DFT results

Q: What does PBEsol + SOC + Landauer transport give for magnesium at the Σ3 (111) coherent twin boundary with a [1-10] tilt axis in fcc iridium (substitutional at Ir site, 5.21 solute atoms/nm²) (remark: the same calculation in r2SCAN missed its lab check on pure metals' clean boundaries; may not be converged)?
A: The ΔRA relative to the clean boundary is 0.608 fΩ m², the specific resistance (resistance × area) is 0.745 fΩ m², the ⟨R⟩, average electron reflection probability is 57.6 % and the area-normalized Landauer conductance is 0.7725 ×10¹⁵ S/m².

Task: estimate the PBEsol + Landauer transport result for N at the Σ7(321)[-111] symmetric tilt GB in bcc W (interstitial, 5.32 solute atoms/nm²) (remark: the same calculation in r2SCAN missed its lab check on pure metals' clean boundaries; may not be converged).
Answer: ΔRA relative to the clean boundary 0.4 fΩ m², specific resistance (resistance × area) 1.50 fΩ m², ⟨R⟩, average electron reflection probability 57.8 % and area-normalized Landauer conductance 0.3851 ×10¹⁵ S/m²

Q: What does r²SCAN + Landauer transport give for Ta at the Σ13 (320)[001] symmetric tilt grain boundary in fcc Cu (substituting for Cu, 4.34 solute atoms per nm²) (remark: this method missed its lab check on pure metals' clean boundaries; may not be converged)?
A: The ΔRA relative to the clean boundary is 0.747 fΩ m², the specific resistance (resistance × area) is 0.865 fΩ m², the ⟨R⟩, average electron reflection probability is 50.2 % and the area-normalized Landauer conductance is 0.5807 ×10¹⁵ S/m².